Simulation summary

Ga3 Hf1 Pd4 [R-3m, No. 166] by PBEsol => DOS within ~0.2 eV of EF 0.503 states/eV per atom
Co3 Ir1 Ti2 [R-3m, No. 166] by SCAN => DOS within ~0.2 eV of EF 1.307 states/eV per atom
Ba1 Ge2 Ni1 [Cmcm, No. 63] by PBEsol => DOS within ~0.2 eV of EF 0.648 states/eV per atom, G_Hill 37.10 GPa, Hill-averaged Young's modulus 95.17 GPa, Poisson's ratio (Hill) 0.282, longitudinal sound speed in the polycrystalline material 4.257 km s⁻¹, polycrystalline transverse sound velocity 2.344 km s⁻¹
Pd5PbAs [P4/mmm], -2.4% biaxial strain in the (001) plane, other dimensions held by PBEsol (remark: doubtful) => DOS within ~0.2 eV of EF 0.376 states/eV per atom, energy relative to the unstrained structure 23.17 meV atom⁻¹